Calculated properties

## alpha-GaN, interstitial nitrogen paired with a substitutional silicon impurity at the gallium site, charge +1, spin 1/2, about Cs symmetry, nucleus: Ga with 4 N at 1.90 to 1.92 Å, 1.9 Å from the atom with the most spin, mean of 2 alike
PBEsol on HSE06 geometries results
nuclear quadrupole coupling constant (NQCC) of gallium-69: 18.4 MHz
atomic spin population (Voronoi partitioning): -0.002 electrons